First-principles data

r²SCAN with semicore states run on amorphous Ga-Zn oxide (Ga:Zn = 1:1), O atom (bonded to 3 Ga at 1.83 to 1.89 Å), defect-free, quenched sample 7 (remark: such values missed their lab check; a learned potential made the glass) finished: quadrupole coupling C_Q of ¹⁷O = 5.00 MHz
LAK on r²SCAN geometries run on indium gallium oxide (amorphous, 1 In per 2 Ga), O atom (bonded to 2 In and 1 Ga; 2.91 Å from the defect) at an O vacancy (charge 0; the missing O was bonded to 3 Ga; nearest metals Ga at 1.5 Å, In at 2.2 Å, Ga at 2.8 Å, Ga at 2.9 Å and Ga at 3.4 Å) (remark: such values missed their lab check; a learned potential made the glass) finished: quadrupole coupling C_Q of ¹⁷O = -3.60 MHz
r²SCAN with semicore states run on amorphous Ga2O3, O atom (bonded to 3 Ga at 1.84 to 1.92 Å), defect-free, quenched sample 5 (remark: such values missed their lab check; a learned potential made the glass) finished: quadrupole coupling C_Q of ¹⁷O = 6.48 MHz
HSE06 on r²SCAN geometries run on indium gallium oxide (amorphous, 2 In per 1 Ga), O atom (bonded to 4 In; 3.71 Å from the defect) at an O vacancy (charge +2; the missing O was bonded to 2 In and 1 Ga; nearest metals Ga at 1.9 Å, In at 2.5 Å, In at 2.8 Å, In at 3.2 Å and In at 3.6 Å) (remark: such values missed their lab check; a learned potential made the glass; includes a lasting rearrangement of the glass) finished: quadrupole coupling C_Q of ¹⁷O = 2.42 MHz
HSE06 on r²SCAN geometries run on indium zinc oxide (amorphous, 1 In per 5 Zn), O atom (bonded to 1 In and 2 Zn; to 1 In and 3 Zn without the defect; 2.26 Å from the defect) at an O vacancy holding one H (charge +1; as H on metal; the missing O was bonded to 1 In and 3 Zn; nearest metals Zn at 2.1 Å, Zn at 2.2 Å, Zn at 2.4 Å, In at 2.4 Å and Zn at 3.1 Å) (remark: such values missed their lab check; a learned potential made the glass) finished: quadrupole coupling C_Q of ¹⁷O = -3.99 MHz
DFT (r2SCAN) run on amorphous In-Ga oxide (In:Ga = 1:1), O atom (bonded to 1 In and 3 Ga; 2.63 Å from the defect) at an O vacancy holding one H (charge +1; as H on metal; the missing O was bonded to 2 In and 2 Ga; nearest metals Ga at 2.1 Å, In at 2.2 Å, Ga at 2.4 Å, In at 2.9 Å and In at 3.4 Å) (remark: such values missed their lab check; a learned potential made the glass; the structure isn't a minimum in HSE06) finished: quadrupole coupling C_Q of ¹⁷O = 2.34 MHz, field-gradient asymmetry η = 0.43
HSE06 on r²SCAN geometries run on a-InGaZnO (In:Ga:Zn = 5:1:3), O atom (bonded to 4 In and 1 Zn; 3.39 Å from the defect) at interstitial H (charge -1; as a hydroxyl; nearest metals Zn at 2.3 Å, Zn at 2.4 Å, In at 2.5 Å, Zn at 2.7 Å and Ga at 2.8 Å) (remark: such values missed their lab check; a learned potential made the glass; the structure isn't a minimum in HSE06; it may ionize in a larger cell; metals trap two of the electrons, and in HSE06 such forms are almost never as stable as charge +1; includes a lasting rearrangement of the glass) finished: quadrupole coupling C_Q of ¹⁷O = -1.25 MHz
HSE06 on r²SCAN geometries run on a-InGaZnO (In:Ga:Zn = 1:4:1), O atom (bonded to 1 In and 2 Ga; 3.83 Å from the defect) at an O vacancy (charge +2; the missing O was bonded to 1 In and 2 Ga; nearest metals Ga at 2.6 Å, In at 2.6 Å, Ga at 2.8 Å, Ga at 3.0 Å and Ga at 3.2 Å) (remark: such values missed their lab check; a learned potential made the glass) finished: quadrupole coupling C_Q of ¹⁷O = 6.12 MHz
LAK on r²SCAN geometries run on amorphous Ga-Zn oxide (Ga:Zn = 2:1), O atom (bonded to 3 Ga; 3.30 Å from the defect) at an O vacancy (charge +2; the missing O was bonded to 2 Ga and 2 Zn; nearest metals Ga at 2.1 Å, Ga at 2.3 Å, Zn at 2.4 Å, Zn at 2.7 Å and Ga at 3.6 Å) (remark: such values missed their lab check; a learned potential made the glass) finished: quadrupole coupling C_Q of ¹⁷O = 5.10 MHz
LAK on r²SCAN geometries run on a-InGaZnO (In:Ga:Zn = 1:2:1), O atom (neighbours Ga at 1.81 Å (which has 4 O), Ga at 1.85 Å (4 O), In at 2.31 Å (3 O); 3.57 Å from the defect) at an O vacancy holding one H (charge -1; as H on metal; the missing O was bonded to 1 In, 1 Ga and 1 Zn; nearest metals In at 1.6 Å, Zn at 1.9 Å, Ga at 2.1 Å, Ga at 3.1 Å and Ga at 3.3 Å) (remark: such values missed their lab check; a learned potential made the glass; it may ionize in a larger cell; metals trap two of the electrons, and in HSE06 such forms are almost never as stable as charge +1; includes a lasting rearrangement of the glass) finished: quadrupole coupling C_Q of ¹⁷O = 4.69 MHz, field-gradient asymmetry η = 0.63
LAK on r²SCAN geometries run on a-InGaZnO (In:Ga:Zn = 3:1:2), O atom (bonded to 2 In and 2 Zn; 3.84 Å from the defect) at interstitial H (charge +1; as a hydroxyl; nearest metals In at 2.5 Å, Ga at 2.5 Å, In at 2.6 Å, In at 2.7 Å and Zn at 2.8 Å) (remark: such values missed their lab check; a learned potential made the glass) finished: quadrupole coupling C_Q of ¹⁷O = -2.20 MHz
LAK on r²SCAN geometries run on indium zinc oxide (amorphous, 2 In per 1 Zn), O atom (bonded to 3 In; 3.64 Å from the defect) at interstitial H (charge +1; as a hydroxyl; nearest metals Zn at 2.4 Å, In at 2.6 Å, In at 2.8 Å, In at 2.9 Å and In at 3.0 Å) (remark: such values missed their lab check; a learned potential made the glass; the structure isn't a minimum in HSE06) finished: quadrupole coupling C_Q of ¹⁷O = 5.13 MHz